| Compound | Space group | System | Functional | Remark | Result |
|---|---|---|---|---|---|
| NbIrCuAl | F-43m | In substituting for Al, 1 in 8 | BEEF-vdW | - | calculated HOMO-LUMO gap 0.000 eV |
| Al4PAs3 | Pmn21 | neutral As vacancy (site 3 of 3), 32-atom cell | HSE | - | calculated HOMO-LUMO gap 0.000 eV |
| Rb2FeSe2O6 | R-3m | In substituting for Fe, 1 in 4 | HSE | - | calculated HOMO-LUMO gap 0.427 eV; total spin moment m_s of the cell 11 μ_B; highest spin moment of any atom 3.697 μ_B |
| HfTi4S10 | P-3m1 | neutral S vacancy (site 3 of 5), 45-atom cell | rev-vdW-DF2 | - | calculated HOMO-LUMO gap 0.000 eV |
| lithium niobite (LiNbO2) | - | Ru_{Li} defect, on 1 of 8 sublattice sites | HSE | - | calculated HOMO-LUMO gap 1.167 eV; total spin moment m_s of the cell 1 μ_B; highest spin moment of any atom 0.815 μ_B |
| ZnSnPSb | Cc | Si_{P} defect, doped with 25% silicon | GGA-PBEsol | - | calculated HOMO-LUMO gap 0.000 eV |
| HfGeSe | P4/nmm | - | DFT-LDA | - | calculated HOMO-LUMO gap 0.000 eV |
| ordered W0.75Mo0.25S1.25Te0.75 | Cm | neutral Mo_{Te} defect (site 3 of 3), supercell size: 24 atoms | r2SCAN+D3(BJ)-ATM | - | calculated HOMO-LUMO gap 0.121 eV |
| tiemannite (mercuric selenide) | - | - | r2SCAN+D3(BJ) | - | calculated HOMO-LUMO gap 0.000 eV |
| Ba3NiO4 | R-3c | La_{Ba} defect, on 1 of 12 sublattice sites | WC | - | calculated HOMO-LUMO gap 0.000 eV |
| Ni2Mo3O8 | P6_3mc | Sb_{Mo} defect, on 1 of 6 sublattice sites | GGA-PBEsol | - | calculated HOMO-LUMO gap 0.000 eV |
| scheelite-type strontium molybdate(VI) | I4_1/a | Rh_{Mo} defect, doped with 12.5% rhodium | GGA-PBEsol | - | calculated HOMO-LUMO gap 0.108 eV |
| Ga3Al3P5Sb | P3m1 | neutral P vacancy (site 1 of 5), 36-atom cell | MS-B86bl | - | calculated HOMO-LUMO gap 0.000 eV |
| MoBr4 | C2/m | neutral Mo vacancy, 30-atom cell | r²SCAN | doubtful: the cell, or its vacuum, may be too small for this result | calculated HOMO-LUMO gap 0.000 eV |
| Ga5Al2P7 | R3m | neutral Vac_{P} defect (site 3 of 7), supercell size: 42 atoms | r2SCAN+D3(BJ)-ATM | - | calculated HOMO-LUMO gap 0.000 eV |
| Ba2La2NiTe2O12 | R-3 | neutral La-on-Te antisite, 38-atom cell | GGA-PBEsol | - | calculated HOMO-LUMO gap 0.000 eV |
| stannite copper zinc tin selenide | - | W_{Cu} defect, on 1 of 8 sublattice sites | HSE | - | calculated HOMO-LUMO gap 0.000 eV |
| Ge6SSe4Te | P1 | As_{Te} defect, on 1 of 4 sublattice sites | DFT-LDA | - | calculated HOMO-LUMO gap 0.000 eV |
| WMo3S4Se2Te2 | P3m1 | - | rev-vdW-DF2 | - | calculated HOMO-LUMO gap 0.000 eV |
| Cs2CoS2F | P-3m1 | Ba_{Cs} defect, on 1 of 8 sublattice sites | HSE | - | calculated HOMO-LUMO gap 1.972 eV; total spin moment m_s of the cell 3 μ_B; highest spin moment of any atom 2.606 μ_B |
| InGa2N3 | Pmn2_1 | Pb_{In} defect, on 1 of 4 sublattice sites | GGA-PBEsol | - | calculated HOMO-LUMO gap 0.000 eV |
| cubic antiperovskite Sr3SnO | - | - | MS-B86bl | - | calculated HOMO-LUMO gap 0.000 eV |
| Ga5NPAs3 | Cm | neutral Ga vacancy (site 2 of 5), 30-atom cell | MS1 | - | calculated HOMO-LUMO gap 0.000 eV |
| InSiTe3 | P-31m | Al substituting for Te, 1 in 18 | HSE | - | calculated HOMO-LUMO gap 0.000 eV |
| delafossite copper(I) gallium oxide | - | Te_{Cu} defect, doped with 14.3% tellurium | SCAN+rVV10 | - | calculated HOMO-LUMO gap 0.000 eV |
| ordered Cd0.6Zn0.4Se0.4Te0.6 | Cm | In_{Cd} defect (next to 4 Se), on 1 of 9 sublattice sites | GGA-PBEsol | doubtful: the moment doesn't fit the electron count, so bands are partly filled on this k-mesh | calculated HOMO-LUMO gap 0.000 eV |
| YSc2In3N6 | P4/mmm | neutral Vac_{N} defect (next to 6 In), supercell size: 48 atoms | r2SCAN+rVV10 | - | calculated HOMO-LUMO gap 0.000 eV |
| Ti2Fe2Rh2GaAl | P-4m2 | neutral Ti-on-Fe antisite, 32-atom cell | r²SCAN | doubtful: the moment doesn't fit the electron count, so bands are partly filled on this k-mesh | calculated HOMO-LUMO gap 0.000 eV |
| ordered In0.25Ga0.75Te0.25Se0.75 | P3m1 | I_{Se} defect (site 2 of 3), on 1 of 12 sublattice sites | r2SCAN+D3(BJ) | - | calculated HOMO-LUMO gap 0.000 eV |
| α-germanium(IV) nitride | - | Li_{Ge} defect (site 1 of 2), on 1 of 12 sublattice sites | HISS | - | calculated HOMO-LUMO gap 2.149 eV; total spin moment m_s of the cell 3 μ_B; highest spin moment of any atom 0.710 μ_B |
| AuAsO3 | C2/m | neutral O vacancy (2-fold site), 30-atom cell | r2SCAN+D3(BJ) | - | calculated HOMO-LUMO gap 0.000 eV |
| RuAgBi2O6 | R3 | neutral F_{i} defect, supercell size: 30 atoms | GGA-PBEsol | doubtful: the moment doesn't fit the electron count, so bands are partly filled on this k-mesh | calculated HOMO-LUMO gap 0.000 eV |